With rev-vdW-DF2, we obtain for the band of the antisymmetric Si-O stretch of O bonded to two Si (one mode per cell) at the reacting site before the step O-SiMe3* + InMe3 → O-InMe2* + SiMe4 (earlier: SiMe3(NMe2) binds at O-H and loses NMe2 as HNMe2) on α-cristobalite SiO2(101) with 4.9 single silanols per nm² (1.6 nm² cell) a mean bond length ⟨r⟩ of the stretching bonds of 1.640 angstrom.